Calculated properties

* InMnO3 (P63/mmc, no. 194): DFT (LDA) (remark: not the ground state) net magnetic moment μ 0.78 Bohr magnetons per atom
* Fe2Co3Ni3 (Pmc21): EAM (force field) (remark: without LO-TO splitting) highest Γ-point phonon frequency 310 1/cm
* KNaPbN2 (P-4m2, no. 115), +1.5% axial strain in the [110] direction: DFT (PBE) a 4.130 Å, c 6.418 Å, volumetric mass density 4.511 g/cm3, average nearest-neighbor distance 2.473 Å, minimum distance from Pb to its nearest neighbors 2.362 Å, distance from Pb to its farthest first-shell neighbor 2.362 Å
* Ga4TeSeS2 (P3m1, no. 156): DFT (LDA) bulk elastic modulus 33 GPa